Computed values

When rhombohedral MoNb3O6 in R3 (under biaxial strain of +0.5% in the (0001) plane) is calculated with DFT (PBEsol), the D(E) averaged from about 0.2 eV below to about 0.2 eV above EF is 0.667 states/eV per atom, the strain energy Es is 0.508 meV/atom and the average of the two in-plane principal stresses (tension taken as positive) is 1.591 GPa.